DFT results

Within DFT-r2SCAN, Ca$_{4}$Al$_{2}$Si$_{2}$O$_{11}$ (C2) (remark: signs depend on the cell's orientation) is found to have a second-order nonlinear coefficient d$_{23}$ of -0.61 pm/V, a second-order nonlinear coefficient d$_{16}$ of 0.25 pm/V, a second-order nonlinear coefficient d$_{22}$ of 0.21 pm/V and a second-order nonlinear coefficient d$_{14}$ of 0.09 pm/V. Within r²SCAN + spin-orbit coupling, n-type carriers in LaCuW$_{2}$O$_{8}$ (P$\bar{1}$) is found to have an absolute Seebeck coefficient S(T = 900 K) at doping level N = 1e+18 cm⁻³ of -748 uV/K, an absolute Seebeck coefficient S(T = 900 K) at doping level N = 1e+19 cm⁻³ of -551 uV/K, an absolute Seebeck coefficient S(T = 900 K) at doping level N = 1e+20 cm⁻³ of -353 uV/K and an absolute Seebeck coefficient S(T = 900 K) at doping level N = 1e+21 cm⁻³ of -160 uV/K. N-type carriers in Mg$_{3}$Ti$_{2}$O$_{7}$ (Cmc2$_{1}$) was studied in HSE06 + spin-orbit coupling, where its absolute Seebeck coefficient S(T = 600 K) at doping level N = 1e+18 cm⁻³ equals -779 uV/K, its absolute Seebeck coefficient S(T = 600 K) at doping level N = 1e+19 cm⁻³ equals -580 uV/K, its absolute Seebeck coefficient S(T = 600 K) at doping level N = 1e+20 cm⁻³ equals -384 uV/K and its absolute Seebeck coefficient S(T = 600 K) at doping level N = 1e+21 cm⁻³ equals -200 uV/K. SrTi(PO$_{4}$)$_{2}$ (C2/c) (at 300 K) was studied in DFT-r2SCAN, where its median mean free path Λ of thermal energy carriers equals 13 nm, its median velocity of the phonons responsible for heat conduction equals 2.9 km s⁻¹ and its median lifetime of heat-carrying phonons equals 4.1 ps. Within DFT-r2SCAN, Y$_{6}$PtO$_{12}$ (R$\bar{3}$) (at 300 K) is found to have a force from third-order IFCs as % of that from second-order IFCs at classical thermal displacements of 16, a percentage contribution of four-phonon processes to the scattering of heat-carrying phonons of 7 and a wave-like tunneling share of κ$_{L}$ in percent of 12. beta-germanium disulphide (at 300 K) was studied in r²SCAN+rVV10, where its ω at 50% κ$_{ph}$ accumulation equals 31 cm⁻¹ and its ω at 90% κ$_{ph}$ accumulation equals 197 cm⁻¹. Within r²SCAN+U, LuCrO3 (Pnma) is found to have a Cr–O nearest-neighbor distance of 1.98 Å and a Lu–O nearest-neighbor distance of 2.17 Å. Within DFT-r2SCAN, CeRh$_{3}$ (Pm$\bar{3}$m) is found to have a plasma frequency of 5.5 eV, a ⟨v_F²⟩^(1/2) of 0.49 ×10⁶ m/s, a logarithmic average phonon frequency ω$_{log}$ of 14 meV, a ħω̄_2 of 16 meV, an electron-phonon coupling constant λ times mean square phonon energy of 78 meV² and a phonon energy ħω where cumulative λ(ω) reaches λ/2 of 15 meV. Within DFT-r2SCAN, Zn$_{3}$MnSe$_{4}$ (P$\bar{4}$3m) (at 300 K) is found to have a force from third-order IFCs as % of that from second-order IFCs at classical thermal displacements of 21, a percentage contribution of four-phonon processes to the scattering of heat-carrying phonons of 16 and a wave-like tunneling share of κ$_{L}$ in percent of 2. Within DFT-r2SCAN, fergusonite yttrium orthoniobate (at 300 K) is found to have a κ$_{L}$ of 5.0 W/m·K, a lattice thermal conductivity κ$_{pure}$ of isotopically pure material of 5.0 W/m·K, a lattice thermal conductivity at a crystallite size of 100 nm of 3.9 W/m·K, a phonon thermal diffusivity of 2.0 mm²/s, an isochoric heat capacity per unit volume of 2.55 MJ/(m³ K) and a heat-capacity-weighted anharmonic phonon linewidth as a percentage of frequency of 2.4. Within DFT-r2SCAN, WMoO6 (Amm2) is found to have a max. longitudinal piezo coefficient e of 0.56 C/m2, a maximum longitudinal piezoelectric strain coefficient of 5.2 pC/N, a maximum piezoelectric strain constant in shear of 10.9 pC/N, a magnitude of d$_{h}$ of 2.3 pC/N, a maximum g$_{33}$ over all directions of 55.3 mV m/N and a maximum piezoelectric coupling k² for the thickness mode of 2.0 %. LiEuO$_{2}$ (Pnma) was studied in DFT-r2SCAN (remark: without LO-TO splitting), where its highest-frequency Γ mode without LO–TO splitting equals 617 cm⁻¹. Within r²SCAN+rVV10, 3R-MoTe2 (R3m) (at 300 K) is found to have a median group velocity v$_{g}$ of the heat carriers in the most thermally resistive direction of 0.88 km s⁻¹ and a median heat-carrier lifetime in the least thermally conductive direction of 110 ps. ordered BeGeAs$_{1.5}$P$_{0.5}$ (C2) (at 600 K) was studied in DFT-r2SCAN, where its force from third-order IFCs as % of that from second-order IFCs at classical thermal displacements equals 21, its percentage contribution of four-phonon processes to the scattering of heat-carrying phonons equals 12 and its wave-like tunneling share of κ$_{L}$ in percent equals 0.00. Within DFT-r2SCAN, ScTiTaO6 (P42nm) is found to have an electron Fröhlich parameter α$_{e}$ of 3.39, a polaron binding energy for electrons of 316 meV, an effective mass of the electron polaron of 5.9 m₀, a Fröhlich α (holes) of 2.95, a polaronic binding energy of a hole of 274 meV and a hole polaron effective mass of 3.8 m₀. Sr$_{3}$Rh$_{8}$B$_{6}$ (Fmmm) was studied in r²SCAN + spin-orbit coupling (remark: The undoped crystal's own electrons and holes change the coefficient by 10 μV/K or more up to 10²¹ per cm³ at 300 K, up to 10²¹ at 600 K and up to 10²¹ at 900 K, and the second set's often at heavier doping and lower temperature too. Those values, of which some even have their sign reversed, hang on the overlap, and on giving electrons and holes the same relaxation time. r2SCAN can close a real gap. HSE06 gives these bands no gap), where its σ$_{a}$/τ (undoped, 300 K) equals 230 ×10¹⁸ per Ω m s, its σ$_{a}$/τ (undoped, 600 K) equals 230 ×10¹⁸ per Ω m s, its σ$_{a}$/τ (undoped, 900 K) equals 230 ×10¹⁸ per Ω m s, its σ$_{b}$/τ (undoped, 300 K) equals 200 ×10¹⁸ per Ω m s, its σ$_{b}$/τ (undoped, 600 K) equals 190 ×10¹⁸ per Ω m s and its σ$_{b}$/τ (undoped, 900 K) equals 190 ×10¹⁸ per Ω m s. Within r²SCAN + spin-orbit coupling, Cu$_{2}$SiSeS$_{2}$ (Imm2) (remark: The undoped crystal's own electrons and holes change the coefficient by 10 μV/K or more up to 10¹⁹ per cm³ at 600 K and up to 10²⁰ at 900 K, and the second set's often at heavier doping and lower temperature too. Those values, of which some even have their sign reversed, hang on the gap, and on giving electrons and holes the same relaxation time. r2SCAN usually makes a gap too narrow. HSE06 gives these bands a gap of 1.26 eV) is found to have an intrinsic S at T = 300 K (DOS scattering model) of -703 uV/K, an intrinsic S at T = 600 K (DOS scattering model) of -358 uV/K and an intrinsic S at T = 900 K (DOS scattering model) of -260 uV/K. Within r²SCAN + spin-orbit coupling, mobile holes (h⁺) in tetragonal barium molybdate(VI) is found to have an absolute Seebeck coefficient S(T = 300 K) at doping level N = 1e+18 cm⁻³ of 775 uV/K, an absolute Seebeck coefficient S(T = 300 K) at doping level N = 1e+19 cm⁻³ of 576 uV/K, an absolute Seebeck coefficient S(T = 300 K) at doping level N = 1e+20 cm⁻³ of 379 uV/K and an absolute Seebeck coefficient S(T = 300 K) at doping level N = 1e+21 cm⁻³ of 188 uV/K. Within r²SCAN+rVV10 and r²SCAN, chalcopyrite CdSiSb$_{2}$ (remark: signs depend on the cell's orientation) is found to have a piezoelectric charge coefficient d14 of 3.0 pC/N and a piezoelectric charge coefficient d36 of -3.9 pC/N. Within DFT-r2SCAN, TlMnAs3S6 (P31c) is found to have a first moment of the normalized thallium partial phonon density of states of 39 cm⁻¹, a first moment of the normalized manganese partial phonon density of states of 128 cm⁻¹, a first moment of the normalized arsenic partial phonon density of states of 163 cm⁻¹ and a first moment of the normalized sulfur partial phonon density of states of 222 cm⁻¹. N-type carriers in RbAuBr$_{3}$ (C2/m) was studied in HSE06 + spin-orbit coupling, where its absolute Seebeck coefficient S(T = 600 K) at doping level N = 1e+18 cm⁻³ equals -515 uV/K, its absolute Seebeck coefficient S(T = 600 K) at doping level N = 1e+19 cm⁻³ equals -318 uV/K, its absolute Seebeck coefficient S(T = 600 K) at doping level N = 1e+20 cm⁻³ equals -127 uV/K and its absolute Seebeck coefficient S(T = 600 K) at doping level N = 1e+21 cm⁻³ equals -41 uV/K. Within DFT-r2SCAN, double perovskite Ba$_{2}$YIrO$_{6}$ is found to have a root-mean-square displacement of Ba along one axis at 298 K of 0.086 Å, a root-mean-square displacement of Y along one axis at 298 K of 0.059 Å, a root-mean-square displacement of Ir along one axis at 298 K of 0.051 Å and a root-mean-square displacement of O along one axis at 298 K of 0.092 Å. Within DFT-r2SCAN, Ti$_{3}$Pt$_{4}$Sb$_{4}$ (I$\bar{4}$2m) (at 300 K) is found to have a κ$_{L}$ of 13 W/m·K, a lattice thermal conductivity κ$_{pure}$ of isotopically pure material of 13 W/m·K, a lattice thermal conductivity at a crystallite size of 100 nm of 5.5 W/m·K, a phonon thermal diffusivity of 7.0 mm²/s, an isochoric heat capacity per unit volume of 1.83 MJ/(m³ K) and a heat-capacity-weighted anharmonic phonon linewidth as a percentage of frequency of 0.42. Within DFT-r2SCAN, Ca$_{2}$VO$_{3}$(AsO$_{4}$) (Cm) is found to have an energy above the convex hull of 0.0 meV/atom, a cohesive energy of 5.52 eV/atom and a density ρ of 3.30 g/cm³.